{"compound": "Ta3WRu2(101) surface", "space_group": "P4/mmm, #123", "system": "thickness t = 12.0 Å", "method": "HISS", "work function Φ [eV]": 4.4}
{"compound": "TaPd6Cu5", "system": "thin (010)-oriented layer, ~12 Å thick ({110} of the parent tetragonal lattice), outermost Cu replaced by Ag", "method": "LDA", "DOS near E_F (about ±0.2 eV) [states/eV per atom]": 0.312}
{"compound": "Pt4Au", "space_group": "I4/m", "system": "(100) surface, 9.4 Å film", "method": "optPBE-vdW", "remark": "doubtful: it includes the strain energy of another functional's geometry", "surface energy σ [J m-2]": 1.8}
{"compound": "LuScB2O6", "space_group": "R-3, #148", "system": "neutral V_Sc, supercell size: 40 atoms", "method": "r2SCAN+D3(BJ)", "net magnetic moment of the simulation cell (spin only) [μB]": 3, "max. atomic spin moment m_s [μB]": 0.230}